compound; case; functional; remark; result
Ni(111) slab, initially bare, with Cl surface coverage of 1.6 atoms per square nanometre; 0.62 nm² cell; r2SCAN+rVV10; from a provisional projection; "mean Cl-Ni ICOHP (added Cl bonded to 3 Ni, in an fcc hollow) -1.54 eV; mean Cl-Ni bond order ICOBI (added Cl bonded to 3 Ni, in an fcc hollow) 0.22"
initially bare NiAl(110), after adsorbing 1.1 Cl per nm²; 0.92 nm² cell; r2SCAN+rVV10; from a provisional projection; "mean Cl-Ni ICOHP (added Cl bonded to 1 Al and 2 Ni) -0.90 eV; mean Cl-Ni bond order ICOBI (added Cl bonded to 1 Al and 2 Ni) 0.14; mean Cl-Al ICOHP (added Cl bonded to 1 Al and 2 Ni) -4.59 eV; mean Cl-Al bond order ICOBI (added Cl bonded to 1 Al and 2 Ni) 0.54"